| crystal | case | functional | remark | result |
|---|---|---|---|---|
| gas-phase dissociation AlCpCl → AlCp + Cl | - | PBE0-D3(BJ)//ωB97X-D3(BJ) | not checked against measurements | bond dissociation energy at 0 K 2.88 eV |
| SiO2 on 4H-SiC(11-20) | Si atom (bonded to 4 O at 1.60 to 1.62 Å; 5.4 Å into the amorphous SiO2 from the interface) in a stack | HSE06 ΔSCF | atoms' shifts narrowly missed their lab check; one small model of the interface; the frozen core made Si's shifts 12% too large in test molecules; includes this model's interface dipole | core-level Si 2p binding-energy shift (relative to the mean line inside the 4H-SiC) 2.27 eV |